Simulation summary

[HSE] ordered In0.75Al0.25P0.625Sb0.375 in Pm, No. 6, Ga_In center (site 5 of 6), substituted fraction x = 1/12: calculated E_LUMO − E_HOMO = 0.197 eV
[HSE] orthorhombic inverse perovskite Sr3SiO, P_O center, 25% P doping: calculated E_LUMO − E_HOMO = 0.000 eV
[LDA] manganese(II) selenate (MnSeO4) in Pnma, No. 62, N_O center (2-fold site), 3.12% N doping (remark: not the ground state): calculated E_LUMO − E_HOMO = 0.238 eV
[GGA-PBEsol] SnS2 in Fd-3m, Cu substituting for Sn, 25% Cu: calculated E_LUMO − E_HOMO = 0.000 eV
[rev-vdW-DF2] CuPbAsS3 in Pmn2_1, No. 31, neutral H_i center, supercell of 24 atoms: calculated E_LUMO − E_HOMO = 0.061 eV
[HISS] CaV2O6 in C2/m, Cr substituting for V, 16.7% Cr: calculated E_LUMO − E_HOMO = 4.188 eV, net μ_spin per cell = 1 Bohr magnetons, highest spin moment of any atom = 0.918 Bohr magnetons
[GGA-PBEsol] hexagonal moly disilicide, Mn_Si center, substituted fraction x = 1/18 (remark: doubtful: the moment doesn't fit the electron count, so bands are partly filled on this k-mesh): calculated E_LUMO − E_HOMO = 0.000 eV
[SCAN0] BaRhBiO6 in P312: calculated E_LUMO − E_HOMO = 2.228 eV, highest spin moment of any atom = 1.170 Bohr magnetons
[HSE] NpSeO5, ultrathin sheet: calculated E_LUMO − E_HOMO = 3.433 eV, highest spin moment of any atom = 0.789 Bohr magnetons
[HSE] HfPdSi in Pnma, No. 62, Sc_Hf center, substituted fraction x = 1/8: calculated E_LUMO − E_HOMO = 0.000 eV
[HISS] Ca3V2O8 in C2/m, Sn substituting for V, 1 in 8: calculated E_LUMO − E_HOMO = 3.491 eV, net μ_spin per cell = 1 Bohr magnetons, highest spin moment of any atom = 0.847 Bohr magnetons
[LDA] AuO in P21/c, N substituting for O, 1 in 16 (remark: doubtful: the moment doesn't fit the electron count, so bands are partly filled on this k-mesh): calculated E_LUMO − E_HOMO = 0.000 eV
[HSE] SnGe3Si3 in Cm, No. 8, Mn_Si center (site 5 of 6), substituted fraction x = 1/18 (remark: doubtful: the moment doesn't fit the electron count, so bands are partly filled on this k-mesh): calculated E_LUMO − E_HOMO = 0.000 eV, net μ_spin per cell = 4 Bohr magnetons, highest spin moment of any atom = 4.126 Bohr magnetons
[HSE] ordered MoS0.5Te1.5 in P-6m2, No. 187, neutral Mo_Te center (site 3 of 3), supercell of 36 atoms (remark: doubtful: the moment doesn't fit the electron count, so bands are partly filled on this k-mesh): calculated E_LUMO − E_HOMO = 0.000 eV, net μ_spin per cell = 1 Bohr magnetons, highest spin moment of any atom = 0.275 Bohr magnetons
[r²SCAN+D3(BJ)-ATM] SnPt2S2Se4 in P3m1, No. 156, neutral V_Se center (site 4 of 4), supercell of 36 atoms: calculated E_LUMO − E_HOMO = 0.105 eV
[DD-RSH-CAM] zinc metasilicate (ZnSiO3) in Ibam, No. 72, Cu_Zn center, substituted fraction x = 1/8: calculated E_LUMO − E_HOMO = 8.621 eV, net μ_spin per cell = 1 Bohr magnetons, highest spin moment of any atom = 0.913 Bohr magnetons
[HSE06+D3(BJ)] HgAlSCl in P3m1, Au substituting for Hg, 1 in 9: calculated E_LUMO − E_HOMO = 0.000 eV
[r²SCAN+D3(BJ)] TiSn3SSe7 in Pm, As substituting for Se (site 3 of 7), 1 in 14: calculated E_LUMO − E_HOMO = 0.000 eV
[HISS] TiMn2S6 in P-3m1, No. 164, neutral Ti_Mn center, supercell of 36 atoms: calculated E_LUMO − E_HOMO = 0.156 eV, net μ_spin per cell = 21 Bohr magnetons, highest spin moment of any atom = 3.576 Bohr magnetons
[HSE] ordered HgGe0.5Si0.5As2 in I-4, No. 82, Ag_Hg center (site 1 of 2), substituted fraction x = 1/8: calculated E_LUMO − E_HOMO = 0.000 eV
[rev-vdW-DF2] In2Ga3Al2Sb7 in Imm2, No. 44, neutral Al_i center, supercell of 28 atoms: calculated E_LUMO − E_HOMO = 0.000 eV
[DD-RSH-CAM] K2CdN12 in C2/m, No. 12, neutral O_i center, supercell of 45 atoms: calculated E_LUMO − E_HOMO = 5.095 eV, net μ_spin per cell = 2 Bohr magnetons, highest spin moment of any atom = 0.685 Bohr magnetons
[LDA] Si3CGe2 in C222_1, No. 20, Sn_C center, substituted fraction x = 1/4: calculated E_LUMO − E_HOMO = 0.000 eV
[HSE] InAlSe3, As substituting for Se (next to 3 Al) in a sheet, 4.76% As: calculated E_LUMO − E_HOMO = 0.000 eV
[GW (G₀W₀@r²SCAN)] ordered Hg0.25Zn0.75O in Pmn2_1, No. 31, Se_O center (site 2 of 3), substituted fraction x = 1/16: calculated E_LUMO − E_HOMO = 0.660 eV
[HSE] hafnium triselenide (HfSe3) in P2_1/m, No. 11, Si_Se center (site 1 of 3), 2.78% Si doping: calculated E_LUMO − E_HOMO = 0.000 eV
[GGA-PBEsol] Ga4BP5 in R3m, No. 160, neutral V_B center, supercell of 40 atoms (remark: doubtful: the moment doesn't fit the electron count, so bands are partly filled on this k-mesh): calculated E_LUMO − E_HOMO = 0.000 eV
[r²SCAN+rVV10] ordered Ga0.5Al0.5As0.875Sb0.125 in Cm, No. 8, neutral V_As center (site 1 of 7), supercell of 32 atoms: calculated E_LUMO − E_HOMO = 0.000 eV
[GGA-PBEsol] Na6P2SbSe7 in Cm, No. 8, two solute atoms near each other: calculated E_LUMO − E_HOMO = 0.147 eV
[HSE] Cu2ZnSnS4 in Pmn21, Ga substituting for Zn, 1 in 4: calculated E_LUMO − E_HOMO = 0.000 eV
[GGA-PBEsol] gallium(III) antimonide (GaSb): calculated E_LUMO − E_HOMO = 0.068 eV
[rev-vdW-DF2] Hf2ZrSnSe8 in P2/m, No. 10, As_Se center (site 3 of 4), substituted fraction x = 1/16: calculated E_LUMO − E_HOMO = 0.000 eV